Calculated properties

Q: What does DFT-LDA give for ZrO2:(Sc,Ta) in the polar Pca2₁ phase, on 3.12% and 3.12% of cation sites respectively (zero stress, single Zr30ScTaO64 SQS, homogeneous polarization switching via the tetragonal phase) (remark: the same calculation in r2SCAN+rVV10 missed its lab check; real films switch at far lower fields)?
A: The intrinsic coercive field from the maximum slope of the switching path, forward is 11.1 MV/cm and the theoretical intrinsic coercivity from the steepest slope of the polarization-reversal path, backward is 11.3 MV/cm.

Task: estimate the DFT-LDA result for Hf0.5Zr0.5O2:(Lu,Ta) in the polar Pca2₁ phase, on 6.25% and 6.25% of cation sites respectively (fully relaxed at zero stress, one Hf14Zr14Lu2Ta2O64 special quasirandom structure, uniform switching path that exchanges the polar and spacer layers) (remark: the same calculation in r2SCAN+rVV10 missed its lab check; another path to the same state is lower; real films switch at far lower fields).
Answer: intrinsic coercive field from the maximum slope of the switching path, forward 19.5 MV/cm and theoretical intrinsic coercivity from the steepest slope of the polarization-reversal path, backward 19.4 MV/cm

Q: What does GGA-PBEsol give for Ba-doped polar orthorhombic HfO2 (Pca2₁) with Ba on 3.12% of cation sites and charge-compensating vacancies on 1.56% of O sites ((001)-oriented film at -3% epitaxial strain, biaxial, one Hf31BaO63 special quasirandom structure, uniform switching through the t-phase) (remark: the same calculation in r2SCAN+rVV10 missed its lab check; real films switch at far lower fields)?
A: The intrinsic coercive field from the maximum slope of the switching path, forward is 18.5 MV/cm and the theoretical intrinsic coercivity from the steepest slope of the polarization-reversal path, backward is 10.4 MV/cm.

Q: What does r2SCAN+rVV10 give for Gd-doped polar orthorhombic Hf0.5Zr0.5O2 (Pca2₁) with Gd on 6.25% of cation sites and charge-compensating vacancies on 1.56% of O sites ((111) epitaxial film, biaxial strain of -2%, alloy modelled by one Hf15Zr15Gd2O63 SQS, spatially uniform switching where the spacer layers turn polar and the polar layers turn into spacers) (remark: this method missed its lab check; real films switch at far lower fields)?
A: The intrinsic coercive field from the maximum slope of the switching path, forward is 8.2 MV/cm and the theoretical intrinsic coercivity from the steepest slope of the polarization-reversal path, backward is 6.8 MV/cm.

Q: What does r2SCAN+rVV10 give for polar orthorhombic (Pca21) HfO2 ((111)-oriented film under -3% epitaxial (biaxial) strain, coherent polarization switching through the tetragonal phase) (remark: this method missed its lab check; the tetragonal structure is distorted; real films switch at far lower fields)?
A: The intrinsic coercive field from the maximum slope of the switching path, forward is 12.4 MV/cm and the theoretical intrinsic coercivity from the steepest slope of the polarization-reversal path, backward is 12.5 MV/cm.

Task: estimate the DFT-LDA result for La-doped polar orthorhombic Hf0.5Zr0.5O2 (Pca2₁) with La on 6.25% of cation sites and charge-compensating vacancies on 1.56% of O sites ((001) epitaxial film, biaxial strain of +1%, alloy modelled by one Hf15Zr15La2O63 SQS, spatially uniform switching where the spacer layers turn polar and the polar layers turn into spacers) (remark: the same calculation in r2SCAN+rVV10 missed its lab check; real films switch at far lower fields).
Answer: intrinsic coercive field from the maximum slope of the switching path, forward 13.1 MV/cm and theoretical intrinsic coercivity from the steepest slope of the polarization-reversal path, backward 12.2 MV/cm

Q: What does GGA-PBEsol give for wurtzite Al0.67Sc0.33N with In on 12.5% of the cation sites (stress-free, one quasi-random Al26Sc16In6N48 cell, uniform polarization reversal through the layered hexagonal structure) (remark: the same calculation in r2SCAN+rVV10 missed its lab check; real films switch at far lower fields)?
A: The intrinsic coercive field from the maximum slope of the switching path, forward is 11.4 MV/cm and the theoretical intrinsic coercivity from the steepest slope of the polarization-reversal path, backward is 11.2 MV/cm.

Q: What does r2SCAN+rVV10 give for Gd-doped polar orthorhombic Hf0.5Zr0.5O2 (Pca2₁) with Gd on 12.5% of cation sites and charge-compensating vacancies on 3.12% of O sites (zero stress, one Hf14Zr14Gd4O62 SQS supercell, coherent switching, oxygen moving across the cation planes, Pbcm pathway) (remark: this method missed its lab check; real films switch at far lower fields)?
A: The intrinsic coercive field from the maximum slope of the switching path, forward is 20.4 MV/cm and the theoretical intrinsic coercivity from the steepest slope of the polarization-reversal path, backward is 28.8 MV/cm.

Q: What does GGA-PBEsol give for polar orthorhombic (Pca21) HfO2 with Zr on 75% of the cation sites, with the dopants filling adjacent cation planes in turn, normal to the polar phase's a axis (stress-free, Zr24Hf8O64 cell, uniform polarization reversal with oxygen crossing the cation planes, through Pbcm) (remark: the same calculation in r2SCAN+rVV10 missed its lab check; real films switch at far lower fields)?
A: The intrinsic coercive field from the maximum slope of the switching path, forward is 15.2 MV/cm and the theoretical intrinsic coercivity from the steepest slope of the polarization-reversal path, backward is 15.2 MV/cm.

Q: What does DFT-LDA give for polar orthorhombic (Pca21) Hf0.5Zr0.5O2 with Sc on 6.25% of the cation sites, compensating vacancies on 1.56% of the O sites and uncompensated vacancies on 3.12% of the O sites (stress-free, one quasi-random Hf15Zr15Sc2O61 cell, uniform polarization reversal with the polar and spacer layers swapping roles) (remark: the same calculation in r2SCAN+rVV10 missed its lab check; real films switch at far lower fields)?
A: The intrinsic coercive field from the maximum slope of the switching path, forward is 10.4 MV/cm and the theoretical intrinsic coercivity from the steepest slope of the polarization-reversal path, backward is 6.2 MV/cm.

Q: What does DFT-LDA give for polar o-ZrO2 co-doped with cation-site Nb (3.12%) and anion-site N (1.56%) (zero stress, one Zr31NbO63N SQS supercell, coherent switching, oxygen moving across the cation planes, Pbcm pathway) (remark: the same calculation in r2SCAN+rVV10 missed its lab check; real films switch at far lower fields)?
A: The intrinsic coercive field from the maximum slope of the switching path, forward is 15.1 MV/cm and the theoretical intrinsic coercivity from the steepest slope of the polarization-reversal path, backward is 15.2 MV/cm.

Q: What does r2SCAN+rVV10 give for polar orthorhombic (Pca21) ZrO2 with Ga on 3.12% of the cation sites, Sc on 3.12% of the cation sites and compensating vacancies on 1.56% of the O sites (stress-free, one quasi-random Zr30GaScO63 cell, uniform polarization reversal through the tetragonal structure) (remark: this method missed its lab check; real films switch at far lower fields)?
A: The intrinsic coercive field from the maximum slope of the switching path, forward is 7.4 MV/cm and the theoretical intrinsic coercivity from the steepest slope of the polarization-reversal path, backward is 5.1 MV/cm.

Task: estimate the DFT-LDA result for Y-doped polar orthorhombic Hf0.5Zr0.5O2 (Pca2₁) with Y on 6.25% of cation sites and charge-compensating vacancies on 1.56% of O sites ((001)-oriented film at 0% epitaxial strain, biaxial, one Hf15Zr15Y2O63 special quasirandom structure, uniform switching through the t-phase) (remark: the same calculation in r2SCAN+rVV10 missed its lab check; real films switch at far lower fields).
Answer: intrinsic coercive field from the maximum slope of the switching path, forward 9.8 MV/cm and theoretical intrinsic coercivity from the steepest slope of the polarization-reversal path, backward 7.4 MV/cm

Task: estimate the DFT-LDA result for Sn-substituted Pca2₁ Hf0.5Zr0.5O2, 18.8% of cation sites (zero stress, one Hf13Zr13Sn6O64 SQS supercell, coherent switching, oxygen moving across the cation planes, Pbcm pathway) (remark: the same calculation in r2SCAN+rVV10 missed its lab check; real films switch at far lower fields).
Answer: intrinsic coercive field from the maximum slope of the switching path, forward 15.4 MV/cm and theoretical intrinsic coercivity from the steepest slope of the polarization-reversal path, backward 15.6 MV/cm

Task: estimate the r2SCAN+rVV10 result for Ce-doped polar orthorhombic (Pca2_1) HfO2 with Ce on 12.5% of cation sites, the dopants filling adjacent cation planes normal to the polar phase's c axis in turn (zero stress, Hf28Ce4O64 supercell, homogeneous polarization switching via the tetragonal phase) (remark: this method missed its lab check; real films switch at far lower fields).
Answer: intrinsic coercive field from the maximum slope of the switching path, forward 13.3 MV/cm and theoretical intrinsic coercivity from the steepest slope of the polarization-reversal path, backward 13.0 MV/cm

Task: estimate the DFT-LDA result for polar orthorhombic (Pca21) ZrO2 (+2% biaxially strained (111) film, homogeneous polarization reversal, O ions traversing the metal planes, Pbcm path) (remark: the same calculation in r2SCAN+rVV10 missed its lab check; real films switch at far lower fields).
Answer: intrinsic coercive field from the maximum slope of the switching path, forward 15.6 MV/cm and theoretical intrinsic coercivity from the steepest slope of the polarization-reversal path, backward 15.6 MV/cm

Q: What does r2SCAN meta-GGA give for wz-Zn0.67Mg0.33O with Y and compensating vacancies on 8.33% and 4.17% of the cation lattice sites, respectively (zero pressure, single Zn26Mg16Y4O48 SQS realization, uniform (no nucleation or domain walls) switching through the layered hexagonal structure) (remark: the same calculation in r2SCAN+rVV10 missed its lab check; includes an atom's hop to another site; real films switch at far lower fields)?
A: The intrinsic coercive field from the maximum slope of the switching path, forward is 11.0 MV/cm and the theoretical intrinsic coercivity from the steepest slope of the polarization-reversal path, backward is 10.3 MV/cm.

Task: estimate the r2SCAN meta-GGA result for polar orthorhombic (Pca21) Hf0.5Zr0.5O2 with Ge on 3.12% of the cation sites and uncompensated vacancies on 1.56% of the O sites (stress-free, one quasi-random Zr16Hf15GeO63 cell, uniform polarization reversal with the polar and spacer layers swapping roles) (remark: the same calculation in r2SCAN+rVV10 missed its lab check; another path to the same state is lower; real films switch at far lower fields).
Answer: intrinsic coercive field from the maximum slope of the switching path, forward 12.3 MV/cm and theoretical intrinsic coercivity from the steepest slope of the polarization-reversal path, backward 11.9 MV/cm

Task: estimate the GGA-PBEsol result for (Ca, Ta)-codoped w-GaN with Ca on 33.3% and Ta on 16.7% of cation sites (zero pressure, single Ga24Ca16Ta8N48 SQS realization, uniform (no nucleation or domain walls) switching through the layered hexagonal structure) (remark: the same calculation in r2SCAN+rVV10 missed its lab check; real films switch at far lower fields).
Answer: intrinsic coercive field from the maximum slope of the switching path, forward 12.2 MV/cm and theoretical intrinsic coercivity from the steepest slope of the polarization-reversal path, backward 14.3 MV/cm

Q: What does DFT-LDA give for polar orthorhombic (Pca21) ZrO2 with Mg on 3.12% of the cation sites and compensating vacancies on 1.56% of the O sites ((001) film at 0% biaxial strain, one quasi-random Zr31MgO63 cell, uniform polarization reversal through the tetragonal structure) (remark: the same calculation in r2SCAN+rVV10 missed its lab check; real films switch at far lower fields)?
A: The intrinsic coercive field from the maximum slope of the switching path, forward is 8.2 MV/cm and the theoretical intrinsic coercivity from the steepest slope of the polarization-reversal path, backward is 6.8 MV/cm.

Task: estimate the GGA-PBEsol result for wurtzite Al0.67Sc0.33N with Ga on 50% of the cation sites (stress-free, one quasi-random Ga24Sc16Al8N48 cell, uniform polarization reversal through the layered hexagonal structure) (remark: the same calculation in r2SCAN+rVV10 missed its lab check; real films switch at far lower fields).
Answer: intrinsic coercive field from the maximum slope of the switching path, forward 16.7 MV/cm and theoretical intrinsic coercivity from the steepest slope of the polarization-reversal path, backward 16.3 MV/cm

Task: estimate the r2SCAN+rVV10 result for Ti-substituted Pca2₁ Hf0.5Zr0.5O2, 18.8% of cation sites (zero stress, one Hf13Zr13Ti6O64 SQS supercell, coherent switching, oxygen moving across the cation planes, Pbcm pathway) (remark: this method missed its lab check; real films switch at far lower fields).
Answer: intrinsic coercive field from the maximum slope of the switching path, forward 12.4 MV/cm and theoretical intrinsic coercivity from the steepest slope of the polarization-reversal path, backward 12.6 MV/cm

Task: estimate the GGA-PBEsol result for Ce-substituted Pca2₁ HfO2, 6.25% of cation sites (zero stress, single Hf30Ce2O64 SQS, homogeneous polarization switching via the tetragonal phase) (remark: the same calculation in r2SCAN+rVV10 missed its lab check; real films switch at far lower fields).
Answer: intrinsic coercive field from the maximum slope of the switching path, forward 15.8 MV/cm and theoretical intrinsic coercivity from the steepest slope of the polarization-reversal path, backward 15.4 MV/cm

Q: What does DFT-LDA give for polar orthorhombic (Pca21) ZrO2 with Ca on 3.12% of the cation sites and compensating vacancies on 1.56% of the O sites ((001) film at 0% biaxial strain, one quasi-random Zr31CaO63 cell, uniform polarization reversal through the tetragonal structure) (remark: the same calculation in r2SCAN+rVV10 missed its lab check; real films switch at far lower fields)?
A: The intrinsic coercive field from the maximum slope of the switching path, forward is 7.7 MV/cm and the theoretical intrinsic coercivity from the steepest slope of the polarization-reversal path, backward is 5.7 MV/cm.

Task: estimate the r2SCAN meta-GGA result for ZrO2:(Y,Ta) in the polar Pca2₁ phase, on 6.25% and 6.25% of cation sites respectively ((001)-oriented film at 0% epitaxial strain, biaxial, one Zr28Y2Ta2O64 special quasirandom structure, uniform switching through the t-phase) (remark: the same calculation in r2SCAN+rVV10 missed its lab check; probably an upper bound; real films switch at far lower fields).
Answer: intrinsic coercive field from the maximum slope of the switching path, forward 10.6 MV/cm and theoretical intrinsic coercivity from the steepest slope of the polarization-reversal path, backward 8.3 MV/cm

Q: What does r2SCAN meta-GGA give for wurtzite AlN with La on 8.33% of the cation sites ((0001) film at +3% biaxial strain, one quasi-random Al44La4N48 cell, uniform polarization reversal through the layered hexagonal structure) (remark: the same calculation in r2SCAN+rVV10 missed its lab check; real films switch at far lower fields)?
A: The intrinsic coercive field from the maximum slope of the switching path, forward is 24.8 MV/cm and the theoretical intrinsic coercivity from the steepest slope of the polarization-reversal path, backward is 24.2 MV/cm.

Task: estimate the r2SCAN+rVV10 result for Ca-doped polar orthorhombic Hf0.5Zr0.5O2 (Pca2₁) with Ca on 3.12% of cation sites and charge-compensating vacancies on 1.56% of O sites ((001)-oriented film at +1% epitaxial strain, biaxial, one Zr16Hf15CaO63 special quasirandom structure, uniform switching through the t-phase) (remark: this method missed its lab check; the tetragonal structure is no minimum here, so the path may pass by others; real films switch at far lower fields).
Answer: intrinsic coercive field from the maximum slope of the switching path, forward 10.7 MV/cm and theoretical intrinsic coercivity from the steepest slope of the polarization-reversal path, backward 8.8 MV/cm

Task: estimate the DFT-LDA result for wurtzite AlN with Y on 8.33% of the cation sites, with the dopants confined to every second basal plane (stress-free, Al44Y4N48 cell, uniform polarization reversal through the layered hexagonal structure) (remark: the same calculation in r2SCAN+rVV10 missed its lab check; real films switch at far lower fields).
Answer: intrinsic coercive field from the maximum slope of the switching path, forward 27.4 MV/cm and theoretical intrinsic coercivity from the steepest slope of the polarization-reversal path, backward 27.5 MV/cm

Task: estimate the r2SCAN+rVV10 result for polar orthorhombic (Pca21) HfO2 with La on 12.5% of the cation sites and Ta on 12.5% of the cation sites (stress-free, one quasi-random Hf24La4Ta4O64 cell, uniform polarization reversal through the tetragonal structure) (remark: this method missed its lab check; the polar phase is strongly distorted; the tetragonal structure is no minimum here, so the path may pass by others; real films switch at far lower fields).
Answer: intrinsic coercive field from the maximum slope of the switching path, forward 16.0 MV/cm and theoretical intrinsic coercivity from the steepest slope of the polarization-reversal path, backward 11.5 MV/cm

Task: estimate the GGA-PBEsol result for polar orthorhombic (Pca21) ZrO2 with Gd on 6.25% of the cation sites and compensating vacancies on 1.56% of the O sites ((111) film at +2% biaxial strain, one quasi-random Zr30Gd2O63 cell, uniform polarization reversal with oxygen crossing the cation planes, through Pbcm) (remark: the same calculation in r2SCAN+rVV10 missed its lab check; real films switch at far lower fields).
Answer: intrinsic coercive field from the maximum slope of the switching path, forward 15.9 MV/cm and theoretical intrinsic coercivity from the steepest slope of the polarization-reversal path, backward 15.7 MV/cm

Task: estimate the r2SCAN meta-GGA result for polar orthorhombic (Pca21) HfO2 with Bi on 6.25% of the cation sites and compensating vacancies on 1.56% of the O sites (stress-free, one quasi-random Hf30Bi2O63 cell, uniform polarization reversal with the polar and spacer layers swapping roles) (remark: the same calculation in r2SCAN+rVV10 missed its lab check; real films switch at far lower fields).
Answer: intrinsic coercive field from the maximum slope of the switching path, forward 13.0 MV/cm and theoretical intrinsic coercivity from the steepest slope of the polarization-reversal path, backward 8.6 MV/cm

Q: What does r2SCAN+rVV10 give for Dy-substituted wurtzite AlN (4.17% cation-site substitution) (zero pressure, single Al46Dy2N48 SQS realization, uniform (no nucleation or domain walls) switching through the layered hexagonal structure) (remark: this method missed its lab check; real films switch at far lower fields)?
A: The intrinsic coercive field from the maximum slope of the switching path, forward is 30.8 MV/cm and the theoretical intrinsic coercivity from the steepest slope of the polarization-reversal path, backward is 30.7 MV/cm.